Crystal  Symmetry  Method  Remark  Result
Li7Ge2B3O12  I-4, No. 82  B3LYP  -  V/N 8.8 A^3/atom
Mg11PdW12O48  P2, No. 3  r2SCANh  the magnetic order is undecided  total magnetic moment per atom 0.03 μ_B/atom